{"compound": "Al3GaO6", "space_group": "Cm", "method": "DFT-PBE", "min. O–1NN distance [Å]": 1.773, "distance from oxygen to the furthest atom in its first coordination sphere [Å]": 2.084}
{"compound": "SnWO5", "space_group": "Pm", "system": "at 20 GPa", "method": "DFT-PBE", "remark": "doubtful", "min. O–1NN distance [Å]": 1.780}
{"compound": "Mn5SbO12", "space_group": "C2/m", "method": "PBE+D3(BJ)", "min. O–1NN distance [Å]": 1.937, "distance from oxygen to the furthest atom in its first coordination sphere [Å]": 2.025}
{"compound": "TaNbO5", "space_group": "C2/m", "method": "DFT-PBEsol", "min. O–1NN distance [Å]": 1.887, "distance from oxygen to the furthest atom in its first coordination sphere [Å]": 2.162}